Simulation summary

Within HSE, KLaHf2O6 [Amm2] (at 8 GPa, started as Cm) is found to have a calculated band gap of 5.10 eV.

SiCO$_4$ [P2] ((001) in-plane biaxial strain of +4.5%) was studied in PBEsol+D3(BJ), where its calculated band gap equals 5.91 eV.